First-principles data

formula  symmetry  theory  atomic volume [Å3/atom]
tetragonal O6 Sr2 Ta1 Zr1  P4/mmm, tetragonal  MACE-MPA-0 (machine-learned potential)  14.0